First-principles data

| compound | space group | method | r2SCAN gap with the coupling [eV] |
|---|---|---|---|
| KNaCuBr3 | P21/m | r2SCAN+SOC | 2.43 |
| RbHCl<sub>2</sub> | #166 | r2SCAN+SOC | 6.01 |
| CsS<sub>2</sub> | #122 | r2SCAN+SOC | 2.02 |
| Ra2(NO3)(OH)3 | P-62m | r2SCAN+SOC | 2.86 |
| LaPb<sub>6</sub>O<sub>7</sub>Cl | #12 | r2SCAN+SOC | 2.38 |
| UPb<sub>2</sub>Li<sub>2</sub>S<sub>6</sub> | #12 | r2SCAN+SOC | 0.85 |
| C<sub>9</sub>H<sub>8</sub>N<sub>4</sub>O<sub>2</sub>S | #2 | r2SCAN+SOC | 1.69 |
| GaSrCsS<sub>3</sub> | #63 | r2SCAN+SOC | 2.16 |
| C<sub>4</sub>H<sub>10</sub>N<sub>4</sub>O<sub>2</sub> | #2 | r2SCAN+SOC | 5.35 |
| elpasolite GaNaRb<sub>2</sub>F<sub>6</sub> | - | r2SCAN+SOC | 7.26 |
| MgZrO3 | R3c | r2SCAN+SOC | 5.29 |
| AcNaOCl<sub>2</sub> | #129 | r2SCAN+SOC | 4.94 |
| Ba<sub>3</sub>Ti<sub>3</sub>O<sub>12</sub>B<sub>2</sub> | #189 | r2SCAN+SOC | 2.63 |
| sumanene (C<sub>21</sub>H<sub>12</sub>) | - | r2SCAN+SOC | 3.00 |
| SrCsHF<sub>2</sub> | #123 | r2SCAN+SOC | 4.42 |
| yttrium hydroxysulfate | #14 | r2SCAN+SOC | 6.27 |